Calculated properties

Task: estimate the DFT-HSE06 result for a complex of a Mg-on-Al substitution and a Cl-on-O substitution (Mg_Al–Cl_O) in alpha-Al2O3 (R-3c) (remark: shallow levels aren't counted).
Answer: most positive stable charge state 2 e and lowest stable charge state 0 e

Task: estimate the r2SCAN with HSE06 band edges result for an O vacancy defect (Vac_O) in KSnO5P (Pna2_1) (at (0.24, 0.54, 0.68) on Wyckoff site 4a, growth optimized to form this defect).
Answer: formation energy E_f of the defect with charge +2 for a Fermi level at the top of the valence band -3.67 eV, formation energy E_f of the defect with charge +1 for a Fermi level at the top of the valence band -1.19 eV, formation energy E_f of the defect with charge 0 for a Fermi level at the top of the valence band 0.93 eV, formation energy E_f of the defect with charge -1 for a Fermi level at the top of the valence band 5.52 eV and formation energy E_f of the defect with charge -2 for a Fermi level at the top of the valence band 10.28 eV

Task: estimate the DFT-HSE06 result for a complex of a Sb-on-Si substitution and a B-on-Si substitution (Sb_Si–B_Si) in zinc-blende Si0.5Ge0.5 (ordered arrangement of the alloy atoms) (remark: B_Si(-1) can rearrange into a lower defect).
Answer: binding energy E_b (Fermi level at the valence band maximum, positive if bound) 0.36 eV, binding energy E_b (Fermi level in the middle of the gap, positive if bound) 0.36 eV, binding energy E_b (Fermi level at the conduction band minimum, positive if bound) 0.36 eV and binding energy E_b (neutral defects, positive if bound) 1.46 eV

Task: estimate the r2SCAN with HSE06 band edges result for a Rh vacancy defect (Vac_Rh) in TaRhSr2O6 (I4/m) (remark: further charges may be stable).
Answer: zero-phonon line for electron capture in charge state -2 2.46 eV, E_rel (e⁻ capture at q = -2) 0.45 eV, mean phonon energy ħω for electron capture at q = -2 84 meV, lower-bound Huang-Rhys factor for capture of an electron by the defect with charge -2 5.3, classical CC-diagram barrier to nonradiative electron trapping by a defect of charge -2 2.28 eV and PL band maximum ħω_max for radiative capture of a CBM electron in charge state -2 2.02 eV

Task: estimate the r2SCAN with HSE06 band edges result for a Cl interstitial (Cl_i) in α-GaN (under the most favorable growth conditions for the defect) (remark: further charges may be stable).
Answer: formation energy E_f of the defect with charge +1 for a Fermi level at the top of the valence band 6.12 eV

Q: What does DFT-r2SCAN give for the (100) surface plane of PtCu2Y2Ba3O10 (C2/m) (top layer YO2, then O, from the bulk band edges)?
A: The conduction band minimum below the vacuum level is 2.0 eV.

Task: estimate the r2SCAN+rVV10 result for the (010) surface plane of In2CaBa2P4 (C2/m) (top layer In2CaBa2P4, then In2CaBa2P4, from the bulk band edges).
Answer: ionization potential 3.7 eV

Q: What does PBE0 give for a complex of a N-on-O substitution and an Al-on-Hf substitution (N_O–Al_Hf) in baddeleyite-type HfO2 (remark: Al_Hf–N_O(+4) has rearranged away from the named sites)?
A: The binding energy E_b (Al_Hf× + N_O•••• ⇌ (Al_Hf–N_O)••••, positive if bound) is 3.24 eV.

Q: What does DFT-r2SCAN give for the (20-1) surface plane of Sc6CN2 (C2/m) (top layer 3 Sc, then CN2)?
A: The work function Φ is 4.4 eV.

Task: estimate the r2SCAN with HSE06 band edges result for Sr vacancy in SrY2O4 (Cmcm) (remark: further charges may be stable).
Answer: E(−1/−2) - E_VBM 1.52 eV and E_CBM - E(−1/−2) 3.18 eV

Q: What does DFT-r2SCAN give for the (001) surface plane of Nb2ZrC3 (Immm) (top layer half a layer of ZrC, then NbC)?
A: The work function Φ is 2.7 eV.

Q: What does r2SCAN with HSE06 band edges give for a Ga vacancy defect (Vac_Ga) in ordered Sc0.25Ga0.75N (Cm) (at (0.5, 0, 0.49) on Wyckoff site 2a, growth optimized to form this defect) (remark: further charges may be stable)?
A: The formation energy for E_F in the middle of the band gap is 6.92 eV.

Q: What does DFT-r2SCAN give for the (001) surface plane of orthorhombic SrH2 (top layer H, then Sr, from the bulk band edges)?
A: The ionization potential is 4.6 eV.

Task: estimate the r2SCAN+rVV10 result for Sn2InMnSe5 (Cmc2_1).
Answer: calculated bandgap in the monolayer limit 0.13 eV, calculated smallest vertical gap between same-spin bands of the free-standing layer 0.46 eV and calculated energy gap of an isolated layer including spin–orbit effects 0.11 eV

Q: What does r2SCAN+rVV10 give for the (001) surface plane of SrCl2·2H2O (C2/c) (top layer H, then O and H, from the bulk band edges)?
A: The ionization potential is 7.4 eV.

Q: What does r2SCAN with HSE06 band edges give for a Co-on-Li substitution (Co_Li) in LiAsSe2 (Cc) (under the most favorable growth conditions for the defect) (remark: further charges may be stable)?
A: The formation energy E_f of the defect with charge +3 for a Fermi level at the top of the valence band is 0.40 eV, the formation energy E_f of the defect with charge +2 for a Fermi level at the top of the valence band is -0.06 eV, the formation energy E_f of the defect with charge +1 for a Fermi level at the top of the valence band is 0.04 eV and the formation energy E_f of the defect with charge 0 for a Fermi level at the top of the valence band is 1.15 eV.

Task: estimate the r2SCAN+rVV10 with HSE06 band edges result for a Ge vacancy defect (Vac_Ge) in GeP2 (Pbam) (4h site at (0.2, 0.77, 0.5), under the most favorable growth conditions for the defect) (remark: further charges may be stable).
Answer: formation energy E_f of the defect with charge +1 for a Fermi level at the top of the valence band 1.25 eV, formation energy E_f of the defect with charge 0 for a Fermi level at the top of the valence band 1.08 eV, formation energy E_f of the defect with charge -1 for a Fermi level at the top of the valence band 2.41 eV and formation energy E_f of the defect with charge -2 for a Fermi level at the top of the valence band 4.40 eV

Task: estimate the r2SCAN+rVV10 result for the (101) surface plane of GaAuCu2Te4 (I-42m) (top layer half a layer of Au, then Te).
Answer: average surface stress (f_xx + f_yy)/2 (positive in tension) 0.8 N/m

Task: estimate the r2SCAN with HSE06 band edges result for a F-on-O substitution (F_O) in Ti3GeO8 (C222) (8l site at (0.25, 0.46, 0.75)) (remark: further charges may be stable).
Answer: E(+1/0) - E_VBM 3.68 eV and E_CBM - E(+1/0) 0.28 eV

Q: What does DFT-HSE06 give for the (001) surface of LaY15O24 (C2) (ending in YO3 over LaY, from the bulk band edges)?
A: The ionization potential is 5.5 eV.

Q: What does DFT-r2SCAN give for the (101) surface plane of InSe (I4/mmm) (top layer Se, then In)?
A: The average surface stress (f_xx + f_yy)/2 (positive in tension) is 1.4 N/m.

Task: estimate the DFT-HSE06 result for Al on Zn's site next to Cl on Te's site in ZnTe (F-43m) (remark: Al_Zn–Cl_Te can rearrange into a lower defect).
Answer: metastable E(+2/+1) - E_VBM 1.72 eV and metastable E_CBM - E(+2/+1) 0.52 eV

Q: What does DFT-r2SCAN give for the (0001) surface plane of SnAl5Ba5 (P-6m2) (top layer BaSn, then Ba and, on the other side, top layer Ba, then BaAl)?
A: The avg. surface energy γ_s is 0.50 J m-2 and the isotropic part of the mean tensile surface stress is 0.4 N/m.

Task: estimate the r2SCAN+rVV10 result for a randomly mixed alloy of GaSb0.244P0.756 (F-43m).
Answer: volume per atom 22 Å3/atom

Task: estimate the r2SCAN+rVV10 with HSE06 band edges result for a Ba self-interstitial (Ba_i) in Bi2CaBa2 (Cmc2_1) (remark: further charges may be stable).
Answer: emission FWHM at 300 K for hole capture in charge state +1 0.25 eV

Task: estimate the DFT-r2SCAN result for the (001) surface plane of CuZr2Sb3 (P-4m2) (top layer Sb, then Zr).
Answer: displacement of surface antimony atoms away from the middle of the slab -0.11 Å

Q: What does DFT-r2SCAN give for the (10-11) surface plane of Ga5Sr6N (R-3c) (top layer Sr (out of Sr2Ga), then Sr and N)?
A: The work function Φ is 2.8 eV.

Q: What does r2SCAN+rVV10 give for the (010) surface plane of KF·2H2O (Pmc2_1) (top layer FH2, then H)?
A: The displacement of surface hydrogen atoms away from the middle of the slab is -0.45 Å and the displacement of surface fluorine atoms away from the middle of the slab is -1.34 Å.

Q: What does DFT-r2SCAN give for Ga at infinite dilution in tetragonal W5Si3 (remark: it replaces Si)?
A: The solution energy referenced to the solute chemical potential at saturation is 0.27 eV and the ΔV is 2.1 Å³ per solute atom.

Task: estimate the DFT-HSE06 result for the (0001) surface plane of Be2BO3F (R-3c) (top layer half a layer of F, then Be, from the bulk band edges).
Answer: ionization potential 11.2 eV

Task: estimate the r2SCAN with HSE06 band edges result for a Cu vacancy defect (Vac_Cu) in wurtzite-stannite ZnCu2SiS4 (under the most favorable growth conditions for the defect).
Answer: formation energy E_f of the defect with charge 0 for a Fermi level at the top of the valence band 0.86 eV and formation energy E_f of the defect with charge -1 for a Fermi level at the top of the valence band 1.02 eV

Task: estimate the DFT-r2SCAN result for the (201) surface plane of CsSbF4 (Pbam) (top layer half a layer of F, then F).
Answer: calculated surface bandgap E_g 4.37 eV